Simulation summary

- cubic HfTi$_3$N$_4$ (space group Pm$\bar{3}$m), native N interstitial (N$_{i}$): r2SCAN binding energy for single-N insertion -2.98 eV, lattice volume expansion due to a single nitrogen interstitial 10.8 Å3, net cell magnetic moment change ΔM for one added N atom 0.00 μB
- Zr8C4O3 (space group C2/m), interstitial N: r2SCAN (remark: with one O atom pushed out of its site, with the framework broken) binding energy for single-N insertion 3.83 eV
- tetragonal Hf$_2$Zr$_2$O (space group P4/mmm), N in an interstitial position (N$_{i}$): LDA binding energy for single-N insertion 4.02 eV, lattice volume expansion due to a single nitrogen interstitial 2.1 Å3, net cell magnetic moment change ΔM for one added N atom 0.00 μB
- rhombohedral YHfN$_2$ (space group R$\bar{3}$m), native N interstitial (N$_{i}$): r2SCAN binding energy for single-N insertion -2.39 eV, lattice volume expansion due to a single nitrogen interstitial 14.5 Å3, net cell magnetic moment change ΔM for one added N atom 0.00 μB
- hexagonal CoGa$_2$Al$_6$ (space group P$\bar{6}$2m), N in an interstitial position (N$_{i}$): r2SCAN binding energy for single-N insertion 0.45 eV, lattice volume expansion due to a single nitrogen interstitial 13.5 Å3, net cell magnetic moment change ΔM for one added N atom 0.00 μB
- trigonal Zn$_5$Te$_4$Se (space group P3m1), N in an interstitial position (N$_{i}$): r2SCAN+rVV10 binding energy for single-N insertion -3.03 eV, lattice volume expansion due to a single nitrogen interstitial 13.9 Å3, net cell magnetic moment change ΔM for one added N atom 1 μB
- Ti3NiAl2C (space group Fd-3m), interstitial N: r2SCAN binding energy for single-N insertion 3.26 eV, lattice volume expansion due to a single nitrogen interstitial 1.3 Å3, net cell magnetic moment change ΔM for one added N atom 0.00 μB
- monoclinic Sn$_5$Te$_7$ (space group C2/m), N in an interstitial position (N$_{i}$): r2SCAN+rVV10 binding energy for single-N insertion -1.85 eV, lattice volume expansion due to a single nitrogen interstitial 9.3 Å3, net cell magnetic moment change ΔM for one added N atom 0.00 μB